Simulation summary

Within PBEsol, one adsorbed Cr atom on an Rh(111) substrate (remark: functionals disagree on its spin) is found to have a shortest interatomic distance to Rh at the equilibrium adsorption site (lowest in energy) of 2.33 Å, a vertical distance above the outermost atom of the clean surface, at the minimum-energy site of 1.71 Å, a Bader partial charge at the energetically preferred site of 0.72 e, an unsigned Hirshfeld spin moment of the adatom in its ground-state adsorption site of 2.87 μB and a relative energy of the hcp site with respect to the fcc site of -0.110 eV.